First-principles data

Formula & Symmetry & System & Method & Remark & Result \\
\hline
isolated system of one neutral cobalt atom and one neutral technetium atom & - & lowest electronic state found, spin-unrestricted & scalar-relativistic r2SCAN & - & expectation value of the S² operator with the atoms 1.2 Å apart 0.59; expectation value of the S² operator with the atoms 1.3 Å apart 0.50; expectation value of the S² operator with the atoms 1.4 Å apart 0.48; expectation value of the S² operator with the atoms 1.5 Å apart 6.02; expectation value of the S² operator with the atoms 1.6 Å apart 6.03; expectation value of the S² operator with the atoms 1.8 Å apart 6.10 \\
InGaZnO$_{4}$ (amorphous) & - & O atom (bonded to 3 Ga; 3.80 Å from the defect) at interstitial H (charge +1; as a hydroxyl; nearest metals Zn at 2.5 Å, Zn at 2.5 Å, In at 2.6 Å, Zn at 2.7 Å and Ga at 3.1 Å) & HSE06 on r2SCAN geometries & such values missed their lab check; a learned potential made the glass; includes a lasting rearrangement of the glass & ¹⁷O quadrupole coupling constant (C_Q) 3.92 MHz \\
gaseous LaMe & - & name: methyllanthanum & PBE0-D3(BJ)//ωB97X-D3(BJ) & not checked against measurements; not a one-electron transition, so may not be a spectrum's first strong band & vertical IP 5.41 eV \\
AuTlSb & Pna2$_{1}$ & r2SCAN structure, axes c < a < b & PBEsol + Boltzmann transport with a constant mean free path & the same calculation in r2SCAN missed its lab check; without dispersion, so weakly bound layers or chains may lie too far apart; so anisotropic that a polycrystal's value can lie far from the mean & ordinary low-field Hall coefficient R$_{H}$ for B ∥ a at 295 K (negative for electrons) 19.3 ×10⁻¹⁰ m³/C; 295 K ordinary Hall coeff. (low field, B along b, − for electrons, + for holes) 18.4 ×10⁻¹⁰ m³/C; initial slope dρ_H/dB of the ordinary Hall resistivity at 295 K for B ∥ c (negative if electron-like) 11.8 ×10⁻¹⁰ m³/C; directional mean of the ordinary Hall coefficient for ω$_{cτ}$ ≪ 1 at 295 K (R$_{H}$ < 0 for electrons) 16.5 ×10⁻¹⁰ m³/C \\